First-principles data

Task: estimate the DFT (r2SCAN) result for Mg3Au4 [I4/mmm].
Answer: Au 5d electron count per atom (filled states) 9.8 and Au 5d-band center vs. E_F (occupied states) -4.87 eV

Task: estimate the r2SCAN+U shifted to the HSE06 gap result for BaCoCuO₅Y [No. 99].
Answer: calculated onset energy in excess of the band gap E_g 0.18 eV, direct optical absorption onset E_onset at 10 μm⁻¹ 2.70 eV, direct optical absorption coefficient α at λ = 589 nm 0.00 per μm and ideal solar cell efficiency for a 0.5 μm thick absorber with direct absorption only 8.9 %

Task: estimate the DFT (r2SCAN) result for intermetallic NiAuZn [No. 8].
Answer: ρλ along the worst axis 21.3 ×10⁻¹⁶ Ω m²

Q: What does r2SCAN+rVV10 give for strontium calcium tin selenide (Sr₂CaSnSe₄) [No. 10]?
A: The zz component of the Ca electric-field-gradient tensor in its principal axis system is 0.21 ×10²¹ V/m², the electric field gradient asymmetry η at the calcium nucleus is 0.17, the magnitude of e²qQ/h at the Ca site is 0.203 MHz, the highest ν_NQR(Ca) is 0.043 MHz, the zz component of the Sn electric-field-gradient tensor in its principal axis system is 0.32 ×10²¹ V/m² and the electric field gradient asymmetry η at the tin nucleus is 0.44.

Task: estimate the DFT (r2SCAN) result for intermetallic Nb₆AuIn [No. 200].
Answer: closest Nb–Nb contact distance 2.56 Å, shortest Nb–Au distance 2.92 Å and shortest Nb–In distance 2.95 Å

Q: What does r2SCAN+rVV10 give for rubidium lead telluride (Rb₂Pb₂Te₃) [No. 15]?
A: The mean energy of the filled tellurium 5s states measured from the valence band edge is -10.51 eV, the Te 5p electron count per atom (filled states) is 4.7 and the mean energy of the filled tellurium 5p states measured from the valence band edge is -1.87 eV.

Task: estimate the DFT (r2SCAN) result for intermetallic Cu₁₅Zn [No. 123].
Answer: closest Cu–Cu contact distance 2.52 Å and shortest Cu–Zn distance 2.54 Å

Q: What does DFT (r2SCAN) give for intermetallic FeNi₃Pt₁₂ [No. 123]?
A: The average Fe Bader charge is 1.06 e, the average Ni Bader charge is 0.54 e and the average Pt Bader charge is -0.22 e.

Task: estimate the hybrid DFT (HSE06) result for Ag5ScF8 [I-4].
Answer: calculated bandgap 2.45 eV

Q: What does r2SCAN+rVV10 give for CdH₄O₄P₂ [No. 15]?
A: The second-order elastic constant C46 is -1.7 GPa.

Task: estimate the r2SCAN+rVV10 result for lithium barium gold selenide (LiBaAuSe₂) [No. 67].
Answer: zz component of the Li electric-field-gradient tensor in its principal axis system -0.058 ×10²¹ V/m², electric field gradient asymmetry η at the lithium nucleus 0.55, magnitude of e²qQ/h at the Li site 0.056 MHz, highest ν_NQR(Li) 0.029 MHz, zz component of the Ba electric-field-gradient tensor in its principal axis system -1.43 ×10²¹ V/m² and electric field gradient asymmetry η at the barium nucleus 0.63

Q: What does r2SCAN+rVV10 shifted to the HSE06 gap give for rubidium calcium cerium sulfide (Rb₂CaCeS₄) [No. 10]?
A: The refractive index (589 nm, 36° from c) is 2.16, the refractive index n_b at 589 nm is 2.38 and the n(589 nm) at 19° from the a axis is 2.44.

Task: estimate the r2SCAN+rVV10 shifted to the HSE06 gap result for C16H28Co2N2O22P4 [P-1].
Answer: index of refraction at 589 nm along a principal axis tilted 42° from b 1.53, refractive index (589 nm, 40° from c) 1.71 and n(589 nm) at 37° from the a axis 1.73

Q: What does DFT (r2SCAN) give for intermetallic NbNiRuGa [No. 119]?
A: The second-order elastic constant C11 is 252 GPa, the second-order elastic constant C12 is 220 GPa, the second-order elastic constant C13 is 180 GPa, the second-order elastic constant C33 is 323 GPa, the second-order elastic constant C44 is 87.2 GPa and the second-order elastic constant C66 is 161 GPa.

Task: estimate the DFT (r2SCAN) result for intermetallic Ca₂Pd₄Sn₃Bi [No. 115].
Answer: reflection dip wavelength λ_dip 420 nm and dip reflectivity R_dip 30 %

Task: estimate the DFT (r2SCAN) result for intermetallic Sc₂IrZn₁₆ [No. 160].
Answer: intraband plasma frequency 3.22 eV, RMS Fermi velocity 3.90 ×10⁵ m/s, bulk resistivity × electron mean free path 20.5 ×10⁻¹⁶ Ω m², plasma frequency along the direction where it is lowest 3.01 eV, maximum Drude plasma frequency 3.61 eV and resistivity scaling figure of merit ρλ for the best axis 17.4 ×10⁻¹⁶ Ω m²

Q: What does hybrid DFT (HSE06) give for thallium dysprosium zirconium selenide (Tl₂Dy₂ZrSe₆) [No. 12] (remark: 4f levels left out)?
A: The calculated bandgap is 1.48 eV.

Task: estimate the r2SCAN+rVV10 result for RbInCl2F2 [P4/mmm].
Answer: electron band mass 0.42 m_0

Q: What does r2SCAN+U give for manganese iron fluoride (Mn₂FeF₈) [No. 121]?
A: The reflection dip wavelength λ_dip is 630 nm and the dip reflectivity R_dip is 3 %.

Q: What does DFT (r2SCAN) give for intermetallic ThGa₂ [No. 191]?
A: The zz component of the Th electric-field-gradient tensor in its principal axis system is 9.49 ×10²¹ V/m², the electric field gradient asymmetry η at the thorium nucleus is 0.00, the magnitude of e²qQ/h at the Th site is 714 MHz, the highest ν_NQR(Th) is 214 MHz, the zz component of the Ga electric-field-gradient tensor in its principal axis system is -2.26 ×10²¹ V/m² and the electric field gradient asymmetry η at the gallium nucleus is 0.00.

Task: estimate the DFT (r2SCAN) result for cerium gadolinium sulfide (CeGd₃S₄) [No. 12].
Answer: saturation magnetization 0.38 T and spin polarisation P(E_F) -10 %

Task: estimate the r2SCAN+rVV10 result for potassium sodium promethium bromide (K₂NaPmBr₆) [No. 14] (remark: 4f levels left out).
Answer: ΔE_hull 30 meV atom⁻¹ and D_calc 3.68 g/cc

Task: estimate the DFT (r2SCAN) result for yttrium silver tin selenide (YAg₂SnSe₄) [No. 10].
Answer: Ag 4d electron count per atom (filled states) 9.9, Ag 4d-band center vs. E_F (occupied states) -3.72 eV, Y 4d electron count per atom (filled states) 1.8, Sn 5s electron count per atom (filled states) 1.7, Sn 5s-band center vs. E_F (occupied states) -6.41 eV and Sn 5p electron count per atom (filled states) 1.8

Q: What does r2SCAN+rVV10 give for YAgP2S6 [P-31c]?
A: The Ag 4d electron count per atom (filled states) is 9.9, the mean energy of the filled silver 4d states measured from the valence band edge is -2.76 eV, the Y 4d electron count per atom (filled states) is 1.7, the P 3p electron count per atom (filled states) is 2.9, the S 3p electron count per atom (filled states) is 4.6 and the mean energy of the filled sulfur 3p states measured from the valence band edge is -2.64 eV.